1. monoclinic MgZn$_{5}$Ga$_{3}$Sb$_{3}$N$_{12}$ (Pc, No. 7): r2SCAN+rVV10 formation enthalpy -0.3 eV atom⁻¹